DFT results

## HfZr3Co4Ni4Zn4 (P-43m)
PET-OMat-S (machine-learned potential) results
E_form: -0.3 eV atom⁻¹

## V4Cr2Mn3 (#164)
WC results
remark: doubtful: it includes the strain energy of another functional's geometry
E_form: -0.2 eV atom⁻¹

## RhIr2Te6 (#12)
r2SCAN results
E_form: -0.4 eV atom⁻¹

## Hf4C2AsSe (#187)
r²SCAN+SOC results
remark: doubtful: it includes the strain energy of another functional's geometry
E_form: -1.2 eV atom⁻¹

## ZrTiI5Br (#8)
optB88-vdW results
E_form: -1.5 eV atom⁻¹

## Co2PtNi2 (#139)
r²SCAN+rVV10 results
remark: doubtful: it includes the strain energy of another functional's geometry
E_form: 0.0 eV atom⁻¹

## Co2CuPtNi3 (P-1)
PBEsol results
E_form: 0.0 eV atom⁻¹

## Cu6Al (#166)
PBEsol results
E_form: 0.0 eV atom⁻¹